Computed values

| Crystal | Space group | Method | Calculated smallest direct gap including spin–orbit coupling (SOC) [eV] |
|---|---|---|---|
| orthorhombic ordered RaTe0.25Se0.75 | Pmmm | r²SCAN+rVV10 | 2.11 |
| cubic Rb3HTe | Pm-3m | r²SCAN+rVV10 | 3.06 |
| rhombohedral PbMgS2 | R-3m | DFT-r2SCAN | 1.52 |
| BaLuIO6 | P312 | DFT-r2SCAN | 2.91 |
| Rb2Pb2TeO6 | C2/m | DFT-r2SCAN | 1.76 |
| cubic BaSrAuP | F-43m | r²SCAN+rVV10 | 1.08 |
| monoclinic Ag4SnBr6 | Cm | r²SCAN+rVV10 | 1.22 |
| monoclinic KBa2ReO6 | P2_1/c | DFT-r2SCAN | 2.56 |
| monoclinic RaGa2I8 | C2/m | r²SCAN+rVV10 | 2.15 |
| cubic TaCoGe | F-43m | DFT-r2SCAN | 1.81 |
| orthorhombic Ca3PbH2 | Cmcm | DFT-r2SCAN | 0.15 |
| Rb2AcNpO6 | Fm-3m | DFT-r2SCAN | 0.80 |
| monoclinic K2Tl2CdF6 | C2/m | DFT-r2SCAN | 3.88 |
| monoclinic NbI5 | P2_1/c | r²SCAN+rVV10 | 0.55 |
| tetragonal Sn2OF2 | P4_2/nmc | DFT-r2SCAN | 2.75 |
| Pb8Zn(BO3)6 | R-3 | DFT-r2SCAN | 3.33 |